compound & symmetry & functional & result \\
\hline
La$_{4}$NiRh$_{3}$ & Pmm2 & r²SCAN & mean net atomic charge of La from Bader analysis 1.26 e; mean net atomic charge of Ni from Bader analysis -1.00 e; mean net atomic charge of Rh from Bader analysis -1.35 e \\
KCaVCl$_{6}$ & P$\bar{3}$1c & r2SCAN+U+rVV10 shifted to the HSE06 gap & lowest photon energy with direct absorption coefficient α$_{dir}$ ≥ 1 μm⁻¹ 3.14 eV; calculated absorption threshold measured from the band-gap energy 0.12 eV; lowest photon energy with direct absorption coefficient α$_{dir}$ ≥ 10 μm⁻¹ 4.79 eV; 589 nm absorption coefficient due to k-conserving transitions 0.00 per μm; maximum theoretical PV efficiency for a 0.5-micrometer-thick absorber (direct absorption only) 0.9 % \\
Na$_{2}$Li$_{2}$NpO$_{4}$ & C2/m & r2SCAN shifted to the HSE06 gap & refractive index n at 22° from [100] (λ = 589 nm) 1.73; refractive index at 589 nm at 59° to the c axis 1.84; refractive index at 589 nm nearly normal to the ac plane 1.84 \\
PdPtAgAu & R3m & r²SCAN & distance between nearest silver atoms 2.81 Å; distance between nearest gold atoms 2.81 Å; distance between nearest palladium atoms 2.81 Å; distance between nearest platinum atoms 2.81 Å \\
RbTlIrF6 & P-31c & HSE & calculated band gap 2.10 eV \\
Mg$_{3}$NiRh$_{2}$Sn$_{3}$ & P$\bar{6}$2m & r²SCAN & plasma energy 4.38 eV; square root of the mean-square Fermi velocity 5.99 ×10⁵ m/s; resistivity–mean free path product (ρλ) 16.9 ×10⁻¹⁶ Ω m²; min. plasma freq. 4.27 eV; Drude plasma energy (maximum over directions) 4.43 eV; figure of merit ρλ along the optimal transport axis 16.1 ×10⁻¹⁶ Ω m² \\
Nb3Pd2 & I4/mmm & r²SCAN & niobium 4d density of states at the Fermi energy per eV per niobium atom 1.00; palladium 4d density of states at the Fermi energy per eV per palladium atom 0.22 \\
K$_{2}$SnSb$_{2}$Se$_{6}$ & P$\bar{3}$ & r2SCAN+rVV10 & electron effective mass 0.51 m_e \\